DFT results

At the GGA-PBEsol level, monoclinic Sc4InGaN6 (C2/m) shows a transverse speed of sound in a polycrystal of 4.792 km/s and an elastic Debye temperature of 708.8 K.
According to r²SCAN+rVV10, monoclinic ordered Ga0.25Al0.75As0.5P0.25Sb0.25 (Pm) (remark: doubtful: it includes the strain energy of another functional's geometry) has a formation energy of -0.44 eV per atom.
According to GGA-PBEsol, monoclinic ZnGePAs (Cc) has a volume of 21.0 Å³ per atom.
According to r2SCAN meta-GGA, Mg2ScNbO6 (R3) has a formation energy of -3.20 eV per atom.
At the AM05 level, rhombohedral GaAl2B2Sb5 (R3m) (under uniaxial strain of -0.5% in the [0001] direction) shows an energy relative to the unstrained cell of 0.257 meV/atom and a uniaxial stress, positive in tension of -0.659 GPa.
According to PET-MAD-S 1.6 (machine-learned potential), CdZn3SeTe3 (Amm2) has a volume of 28.6 Å³ per atom.
At the HSE06 hybrid DFT level, TiPtPd2 (P4/mmm) (on the lattice of HfPtPd2) shows a calculated band gap of 0.00 eV.
At the r2SCAN meta-GGA level, trigonal TiVN (P3m1) shows a resistivity times mean free path, ρλ (in the basal plane) of 27.92 10⁻¹⁶ Ω m² and a resistivity times mean free path, ρλ (along c) of 21.75 10⁻¹⁶ Ω m².